Calculated properties

Compound; Case; Theory; Remark; Binding energy E_b of the zinc 2p3/2 level with respect to the vacuum level of the surface without adsorbates (calibrated to one measured line) [eV]
hydroxylated wurtzite ZnO(0001), with 5.6 bridging OH per nm²; "surface Zn atom (bonded to 3 O, and to N of the adsorbate; 1.1 Å below the adsorbate-free surface's top heavy atom; one of 2 alike) beside intact adsorbed Hf(NMe2)4, coverage 0.92 per nm²"; r2SCAN ΔSCF on r2SCAN+rVV10 geometries; "its lab check passed, but had no case like this; the slab has an unscreened polarization field; the slab's own field lowers the top's lines by roughly 0.2 eV against the substrate's; its calibration, in a metal, may not carry over; a bond of the surface opens"; 1024.15